First-principles data

LiNbO3-type ZnSnO₃ (R3c), p-type carriers
functional: PBEsol on HSE06 bands+SOC
remark: At their thermal speed the carriers would travel less than 0.5 nm between collisions, so transport in bands, which the calculation assumes, doesn't hold
drift mobility at 300 K: 2.5 cm²/(V s)
weighted mobility at 300 K: 55 cm²/(V s)
diffusion coefficient at 300 K: 0.065 cm²/s
momentum relaxation time at 300 K: 5.6 fs
acoustic branches share of resistance to nearest 5 percent: 10
conductivity mass at 300 K: 4.0 m_e